According to PET-OMat-S (machine-learned potential), Al2Cu6Nb3Ti (P-3m1) has a bulk modulus of 148 GPa.